amorphous InGaZnO4 of low density (5.24 g/cm³), Zn atom (bonded to 4 O at 1.92 to 2.18 Å), defect-free, quenched sample 4 by r2SCAN with semicore states (remark: such values missed their lab check; a learned potential made the glass) => quadrupole coupling C_Q of ⁶⁷Zn 32.2 MHz
amorphous 1:1:2 indium-gallium-zinc oxide, Zn atom (bonded to 4 O; 3.90 Å from the defect) at interstitial H (charge -1; as a hydroxyl; nearest metals Zn at 2.5 Å, Zn at 2.6 Å, Ga at 2.9 Å, In at 3.4 Å and Ga at 3.5 Å) by HSE06 on r2SCAN geometries (remark: such values missed their lab check; a learned potential made the glass; metals trap two of the electrons, and in HSE06 such forms are almost never as stable as charge +1) => quadrupole coupling C_Q of ⁶⁷Zn 24.0 MHz